Compound & Symmetry & Case & Method & Remark & Substitution energy [eV] \\
\hline
Ru$_{3}$MoSi$_{2}$ & P4/mmm & substitutional Pt on the Ru site (PtRu) (13-fold site), substitution level 1/12 & GGA-PBEsol & - & -0.2 \\
alpha-SnO & P4/nmm & Pb substituting for Sn, 1 in 16 & OFR2 & doubtful: it includes the strain energy of another functional's geometry & 0.1 \\